r2SCAN predicts that LiNbO₃ (lithium metaniobate) in R3c (LiNbO3-type structure, in hydrostatic tension) (remark: past the first instability in r2SCAN) has a separation of the lithium–oxygen neighbours most extended by the load under a mean linear strain of 4.5% of 2.370 Å, a separation of the lithium–oxygen neighbours most extended by the load under a mean linear strain of 5% of 2.431 Å, a separation of the lithium–oxygen neighbours most extended by the load under a mean linear strain of 5.5% of 2.489 Å, a separation of the lithium–oxygen neighbours most extended by the load under a mean linear strain of 6% of 2.552 Å, a separation of the lithium–oxygen neighbours most extended by the load under a mean linear strain of 7% of 2.692 Å and a separation of the lithium–oxygen neighbours most extended by the load under a mean linear strain of 8% of 2.852 Å.